Calculations on substitutional Mo on the Ge site in argutite (GeO2) (charge 0, spin 1, about D2h symmetry, nucleus: Mo with 6 O at 1.97 to 1.99 Å, part of the defect and with the most spin) with DD-PBE0 on HSE06 geometries (remark: transition-metal guests' couplings missed their lab check; the orbital term is left out, and may be large) yield an isotropic ⁹⁵Mo hyperfine coupling a of 78.8 MHz and an axial ⁹⁵Mo hyperfine coupling b (A∥ = a + 2b) of -14.1 MHz.

Calculations on a Cl atom (in Cl4Ta; bonded to Ta, and to Zr of the surface; accepting an H bond from O; Cl-Ta 2.47 Å, Cl-surface Zr 2.68 Å) of the adsorbed product of the step O-H* + TaCl5 → O-TaCl4* + HCl on hydroxylated m-ZrO2(-111) at a bridging OH coverage of 4.5 nm⁻² (adsorbate coverage of 0.75 per nm²) with PBEsol ΔSCF on r²SCAN+rVV10 geometries (remark: its lab check passed, but had no case like this; the product may have lower forms) yield a core-level Cl 2p3/2 binding energy (from the vacuum level of the adsorbate-free surface, calibrated to one measured line) of 203.69 eV.

With RPBE ΔSCF on r²SCAN+rVV10 geometries, we obtain for a surface Al atom (bonded to 7 Al, and to N of the adsorbate; level with the adsorbate-free surface's top heavy atom) beside the adsorbed product of the step N2H4 → NHNH2* + H* (N2H4 dissociates at a bond to H) on pristine Al(111) (adsorbate coverage of 0.91 per nm²) (remark: its lab check passed, but had no case like this; the product may have lower forms) a core-level Al 2p3/2 binding energy (from the Fermi level, calibrated to one measured line) of 72.95 eV and a core-level Al 2p3/2 binding-energy shift (relative to the substrate's own line) of 0.30 eV.

Calculations on gaseous Ga(iPr) (name: isopropylgallium) with G0W0@ωB97X-D3(BJ)//ωB97X-D3(BJ) yield a binding energy of occupied level 1 (counted from the highest, with levels of like energy grouped) of 7.4 eV.

With r²SCAN+rVV10, we obtain for Nb_3/m-HfO2(-111) with 2.3 terminal OH/nm² and 2.3 bridging OH/nm² (remark: this method missed its lab check; reactions weren't searched for, so a lower one may exist) an energy of a form that breaks surface bonds, relative to the lowest intact form of -1.64 eV.

With HSE06 on r²SCAN+rVV10 geometries, we obtain for substitutional W_Hf defect at the (100) 180° domain wall of Pca2_1 HfO2 (tetragonal motif maintained across the boundary, polar layers not offset, defect with charge +2 at (0, 0, 0) in the paraelectric parent cell, 51 Å² of boundary per defect) (remark: not checked against measurements; uncorrected for its images' field, which can attract the wall) a size of its energy difference between the two domains of 0.009 eV.

Calculations on the Ti interstitial in zincblende GaAs (charge +2, spin 1, about C3v symmetry, nucleus: As with 4 Ga at 2.49 to 2.56 Å and 1 Ti at 2.80 Å, 2.8 Å from the atom with the most spin, mean of 3 alike) with r²SCAN on HSE06 geometries (remark: the isotropic part lacks core polarization; in a test radical the isotropic part was over 25% off the all-electron value) yield an isotropic ⁷⁵As hyperfine coupling a of -3.08 MHz and an axial ⁷⁵As hyperfine coupling b (A∥ = a + 2b) of 4.16 MHz.

With harmonic transition-state theory on rev-vdW-DF2, we obtain for CH3CH2I* → C2H5* + I* on Ru(0001) with 1.3 hfac ligands per nm² preadsorbed (1.59 nm² cell, hfac: hexafluoroacetylacetonate) (remark: this method missed its lab check on clean surfaces' barriers; any barrier to entering the layer is left out; further bonds break past the saddle) a log10 of the reaction probability per collision from the gas (300 °C, if the layer doesn't block it) of 0.0.

With rev-vdW-DF2, we obtain for the reaction CH3CHCH* → CH3CCH* + H* on Ir(100) (remark: this method missed its lab check) an activation barrier from the adsorbed reactant of 0.06 eV.

Calculations on the etch step (*Si)(*SiH)2SiH + H2O2(g) → (*Si)(*SiH)2Si(OH) + H2O(g) (H2O2 replacing H) on H/Si(110) at a coverage of one H on every top-layer Si atom (1.25 nm² slab model) with r²SCAN+rVV10 (remark: not checked against measurements) yield an adsorption energy before reaction (negative if bound) of -0.20 eV and a reaction energy (from the separated reactants to the separated products) of -4.25 eV.

With DD-RSH-CAM, we obtain for interstitial Na in alpha-NbO2 in I41/a a distance from the Na atom to its nearest neighbour, O (charge +1) of 2.01 Å and a distance from the Na atom to its nearest neighbour, O (charge 0) of 2.01 Å.

With hybrid DFT (HSE06), we obtain for vacant O site in low-density amorphous InGaZnO4 (mass density 4.75 g/cm³) (mean over 5 sites with 1 In + 1 Ga + 1 Zn around the O site, Fermi level at the conduction band minimum, against ½O2) (remark: a learned potential made the glass; not checked against measurements) a formation energy (charge +2) of 3.98 eV.

Calculations on the reaction Zr(cyclo[C(CH2)CHCHCHCH])(CH3O)(MeCp)(CH3)* → Zr(CH3O)(MeCp)(CH3)* + cyclo[C(CH2)CHCHCHCH]* on Si-terminated ZrSi2(021) (axes c < a < b) with r²SCAN+rVV10//rev-vdW-DF2 (remark: this method puts whole depositions too far uphill) yield a reaction energy (each species adsorbed separately) of -1.16 eV.

With PBE0-D3(BJ)//ωB97X-D3(BJ), we obtain for the gas-phase dissociative ionization e⁻ + Y(iPr)Cl2 → Y(iPr)Cl⁺ + Cl + 2 e⁻ (remark: not checked against measurements) a thermochemical threshold energy at 0 K of 10.88 eV.

With r²SCAN on PBEsol geometries, we obtain for random substitution of rhodium by fluorine in cubic RhAl in Pm-3m (concentration 24% on the rhodium sublattice, 11.8 per 100 sites overall) (remark: the lattice partly rebuilt itself on relaxing) a density of states at the Fermi level of 0.23 states/(eV atom).

With r²SCAN+rVV10//rev-vdW-DF2, we obtain for the reaction Ni(CH2CHCH2)(Cp)* → Ni(cyclo[CCHCHCHCH])(CH2CHCH2)* + H* on Ni-terminated δ-Ni2Si(100) (axes b < a < c) precovered with 4.8 I per nm² (1.05 nm² cell) (remark: the same calculation in rev-vdW-DF2 missed its lab check on clean surfaces' barriers; the layer rearranges into a higher form than its reference, and a lower one may exist) an activation barrier from the adsorbed reactant of 1.39 eV and an energy of the transition state relative to the gas-phase reactant of 0.40 eV.

Calculations on C on P's site next to a vacancy of P in zinc-blende InP in F-43m (charge 0, C1 symmetry) with DFT (r2SCAN) yield a mean distance from C to 3 In neighbours (for the defect's C, 64-site cell, one k-point) of 2.215 Å and a net spin moment of 0 μB.

Calculations on the N_O defect near the Al2O3-on-GaN(0001) interface (a-Al2O3/GaN(000-1) N-face, interface 2, 1.8 Å into the a-Al2O3, site bonded to 3 Al) with HISS (remark: one site in one model; shallow levels aren't counted; includes a wider rearrangement of the stack; the defect moves or rebonds away from this site) yield a stable charge with the Fermi level at the VBM of GaN of 2 e and a stable charge with the Fermi level at the CBM of GaN of -1 e.

With transition-state theory with Eckart tunneling on PW6B95-D3(BJ)//ωB97X-D3(BJ), we obtain for the gas-phase ligand exchange MoO2Cl2 + Ga(CH3)3 → MoO2(CH3)Cl + Ga(CH3)2Cl (remark: not checked against measurements; overstated, as the saddle lies below the reactants) a log10 of the rate constant in cm³ molecule⁻¹ s⁻¹ (100 °C, high-pressure limit) of -15.1, a log10 of the rate constant in cm³ molecule⁻¹ s⁻¹ (200 °C, high-pressure limit) of -15.1, a log10 of the rate constant in cm³ molecule⁻¹ s⁻¹ (300 °C, high-pressure limit) of -15.1 and a log10 of the rate constant in cm³ molecule⁻¹ s⁻¹ (400 °C, high-pressure limit) of -15.1.

With DFT (r2SCAN), we obtain for an O atom (bonded to 2 Ga and 1 Zn; 2.67 Å from the defect) at an O vacancy (charge +2; the missing O was bonded to 2 Ga and 1 Zn; nearest metals Zn at 1.5 Å, Ga at 2.1 Å, Ga at 2.9 Å, Zn at 3.1 Å and Ga at 3.3 Å) in amorphous gallium zinc oxide with an atomic Ga:Zn ratio of 1:1 (remark: not checked against measurements; a learned potential made the glass; includes a lasting rearrangement of the glass; without the cell's charged background, about 0.2 eV higher per unit of positive charge; with the core hole its sign may differ) an initial-state O 1s binding-energy shift (relative to its element's mean in the defect-free film) of 0.30 eV and an initial-state O 1s binding-energy shift (relative to the same atom without the defect) of 0.47 eV.

Calculations on an O dangling bond (backed by two Hf) with F in place of the O near the interface of amorphous HfO2 on monolayer WSe2 (at a depth of 1.0 Å in amorphous HfO2 from interface 2) with HISS (remark: one site in one model; not checked against measurements) yield a passivation reaction energy (negative if exothermic) exchanging atoms with F2 molecules and O2 molecules (Fermi level at mid-gap of monolayer WSe2) of -1.62 eV.

Calculations on a surface Ru atom (bonded to H, 6 Al and 4 Ru, and to C and Pt of the adsorbate; 0.3 Å above the adsorbate-free surface's top heavy atom) beside intact adsorbed Pt(MeCp)Me3 on bare RuAl(110) (coverage 1.00 per nm²) with RPBE ΔSCF on r²SCAN+rVV10 geometries (remark: its lab check passed, but had no case like this; partly dissociated, with a bond stretched by over 18%; at best metastable, as a reacted form is lower) yield a core-level Ru 3d5/2 binding-energy shift (relative to the substrate's own line) of 0.33 eV.

Calculations on interstitial As in HfSiO4 in I41/amd (in the growth that favours it most, with chemical potentials relative to the elements of 0 eV for As) with r²SCAN with HSE06 band edges (remark: a lower state may be missing; an unsure finite-size correction; not checked against measurements) yield a formation energy with Fermi level at valence band top (charge +5) of -5.83 eV, a formation energy with Fermi level at valence band top (charge +4) of -3.86 eV, a formation energy with Fermi level at valence band top (charge +3) of -2.31 eV and a formation energy with Fermi level at valence band top (charge -5) of 37.34 eV.

With LAK on r²SCAN geometries, we obtain for an O atom (bonded to 1 In and 2 Ga; 3.24 Å from the defect) at an O vacancy holding one H (charge -1; as H on metal; the missing O was bonded to 2 In and 2 Ga; nearest metals In at 1.9 Å, Ga at 2.1 Å, In at 2.2 Å, Ga at 2.3 Å and Ga at 3.4 Å) in amorphous indium gallium oxide with an atomic In:Ga ratio of 2:1 (remark: such values missed their lab check; a learned potential made the glass; it may ionize in a larger cell; metals trap two of the electrons, and in HSE06 such forms are almost never as stable as charge +1; includes a lasting rearrangement of the glass) a quadrupole coupling C_Q of ¹⁷O of 4.37 MHz.